First-principles data

GaH2Rb (Pnma, No. 62), Sr substitutional on Rb, 1 out of 16
functional: HSE06 hybrid DFT
remark: doubtful: the k-mesh, or the interpolation on it, may be too coarse
calculated largest energy gap near the Fermi level: 1.868 eV